Simulation summary

## Cs3PaSn2S6 (C2/m, #12)
r²SCAN+rVV10 results
average QTAIM charge of Cs: 0.79 e
average QTAIM charge of Pa: 2.31 e
average QTAIM charge of Sn: 1.10 e
average QTAIM charge of S: -1.15 e

## Ti4Ni5Cu (P4/mmm, #123)
r2SCAN results
N_3d(EF) of Ti in states/(eV·Ti atom): 1.10
N_3d(EF) of Ni in states/(eV·Ni atom): 0.45
N_3d(EF) of Cu in states/(eV·Cu atom): 0.054

## Ni4InSb (Cmcm, #63)
r2SCAN results
Drude plasma energy ħΩ_p: 3.24 eV
rms electron group velocity at EF: 3.12 ×10⁵ m/s
electrical resistivity times electron MFP: 17.0 ×10⁻¹⁶ Ω m²
min. plasma freq.: 2.65 eV
highest plasma frequency ωp in any direction: 3.62 eV
ρλ product along the best axis: 14.0 ×10⁻¹⁶ Ω m²

## YRh2Al2 (P4/nmm)
r2SCAN results
mean atomic volume: 18 A^3/atom

## CrNi2Pt8 (C2/m)
r2SCAN results
heat of formation: -0.2 eV/atom

## BaRhSiN (P4/nmm, #129)
r2SCAN results
C_abs/V of a small sphere in water (400–700 nm): 19 μm²/μm³
C_abs/V of a small sphere in water (700–1350 nm): 6.7 μm²/μm³

## C12H7Cl3 (P-1)
r²SCAN+rVV10 results
effective mass mn* for electrons 16° away from the c axis: 1.5 mₑ
me* at 19° from the (100) plane normal: 2.2 mₑ

## Na4TmSc3Se8 (R-3m)
HSE06 results
remark: 4f levels left out
calculated band gap: 2.3 eV

## Ba2Eu3Si7 (P-62m, #189)
r2SCAN results
Drude plasma energy ħΩ_p: 1.18 eV
rms electron group velocity at EF: 1.66 ×10⁵ m/s
electrical resistivity times electron MFP: 71.2 ×10⁻¹⁶ Ω m²
min. plasma freq.: 0.56 eV
highest plasma frequency ωp in any direction: 1.89 eV
ρλ product along the best axis: 31.1 ×10⁻¹⁶ Ω m²

## Cr2Co3Ni3 (Pmmm, #47)
r2SCAN results
width of the energy range where the principal components of Re ε differ in sign: 0.00 eV
interband ε2 averaged over 800–2500 nm: 48

## tetragonal NbRu
r2SCAN results
unscreened plasma energy of the conduction electrons: 7.17 eV
lowest plasmon energy: 10.47 eV
solar absorptance of an opaque sample: 37 %
daylight transmittance of a 10 nm film: 13 %
width of the energy range where the principal components of Re ε differ in sign: 0.00 eV
interband ε2 averaged over 800–2500 nm: 24

## Ni5Zn2GeB2 (P4/mbm, #127)
r2SCAN results
interband contribution to ε2 at 0.5 eV: 85
interband contribution to ε2 at 0.75 eV: 48
interband contribution to ε2 at 1 eV: 43
interband contribution to ε2 at 1.25 eV: 27
interband contribution to ε2 at 1.5 eV: 19
interband contribution to ε2 at 2 eV: 14

## Sr3NbO6 (P21/c, #14)
r2SCAN results
electric field gradient Vzz at Nb: -4.23 ×10²¹ V/m²
Nb quadrupolar asymmetry parameter ηQ: 0.83
magnitude of CQ(Nb): 32.8 MHz
highest Nb NQR frequency: 5.14 MHz

## CaAgSn2 (P4/mmm, #123)
r2SCAN results
unscreened plasma energy of the conduction electrons: 6.96 eV
lowest unscreened intraband plasma energy over electric-field directions: 5.92 eV
lowest plasmon energy: 12.53 eV
localized surface plasmon resonance quality factor −ε1/ε2 at 633 nm: 0.93
solar absorptance of an opaque sample: 25 %
daylight transmittance of a 10 nm film: 26 %

## TaPd2Te3 (P21/m)
r²SCAN+rVV10 results
C_abs/V of a small sphere in water (400–700 nm): 12 μm²/μm³
C_abs/V of a small sphere in water (700–1350 nm): 5.4 μm²/μm³

## CaYMn4Ge4 (P4/mmm, #123)
r2SCAN results
largest sphere-integrated spin magnetic moment: 3.57 Bohr magnetons
total energy of the lowest non-AM ordering minus that of the lowest AM ordering: -46 meV per magnetic atom

## La2SbO5F (P21/c)
r2SCAN results
mean atomic volume: 14 A^3/atom

## Cu4O(PO4)2 (P-1, #2)
r2SCAN results
elastic modulus c44: 26.0 GPa
elastic modulus c55: 72.3 GPa
elastic modulus c66: 29.3 GPa
elastic modulus c14: -6.1 GPa
elastic modulus c15: -12.7 GPa
elastic modulus c16: -10.8 GPa

## Ce2US6 (Immm, #71)
r2SCAN results
n(Ce 5d) per atom summed over filled states: 2.0
n(Ce 4f) per atom summed over filled states: 1.1
Ce 4f-band center vs. VBM (occupied states): -1.37 eV
n(U 6d) per atom summed over filled states: 2.3
n(U 5f) per atom summed over filled states: 2.9
U 5f-band center vs. VBM (occupied states): -0.93 eV

## Pb2InBr5 (P21/c, #14)
r²SCAN+rVV10 results
electric field gradient Vzz at In: 2.10 ×10²¹ V/m²
In quadrupolar asymmetry parameter ηQ: 0.92
magnitude of CQ(In): 39.3 MHz
highest In NQR frequency: 6.08 MHz

## NaNdP2S6 (P-1, #2)
r²SCAN shifted to the HSE06 gap results
n(589 nm) at 46° from the b axis: 2.26
index of refraction at 589 nm along a principal axis tilted 36° from a: 2.35
principal index of refraction at λ = 589 nm with vibration direction 36° from c: 2.47

## SrPb2GeTe4 (P2/m, #10)
r²SCAN+rVV10 results
[10−1] hole mass: 0.35 mₑ
mh* along b: 0.40 mₑ
[101] hole mass: 0.46 mₑ

## BaNiNpO6 (C2, #5)
r²SCAN+U results
splitting between the top valence band and the next same-spin band: 0.07 eV

## Ca2CuO2Br (R-3m, #166)
r2SCAN results
electric field gradient Vzz at Br: 8.05 ×10²¹ V/m²
Br quadrupolar asymmetry parameter ηQ: 0.00
magnitude of CQ(Br): 60.1 MHz
highest Br NQR frequency: 30.1 MHz